Calculated properties

crystal & symmetry & functional & result \\
\hline
orthorhombic Ti$_{2}$FeB$_{2}$ & Cmmm & r²SCAN & V/N 10.4 Å^3/atom \\
InIr2PS3 & Ima2 & r²SCAN & formation enthalpy -0.55 eV per atom \\